## InAs (indium arsenide)
MACE-MPA-0 (machine-learned potential) results
bulk modulus: 53 GPa
experiment: bulk modulus = 58.4 GPa

## Zr4NbC3N2 (space group Imm2)
DFT-r2SCAN results
density: 7.032 g/cm³
mean distance to the nearest neighbour: 2.282 Å
lattice constant a: 3.280 Å
lattice constant b: 4.600 Å
lattice constant c: 16.34 Å
mean distance from Zr to its 6 nearest neighbours: 2.314 Å

## (1 1 1)-oriented vacancy-ordered double perovskite cesium hexachlorostannate surface, 11.9 Å film
DFT (LDA) results
remark: doubtful: it includes the strain energy of another functional's geometry
surface energy: 0.14 J/m²

## Ti2ZrCN2 (space group I4/mmm)
DFT-r2SCAN results
lattice constant a: 3.149 Å
lattice constant c: 13.06 Å
density: 5.821 g/cm³
mean distance to the nearest neighbour: 2.118 Å
shortest distance between two atoms: 2.069 Å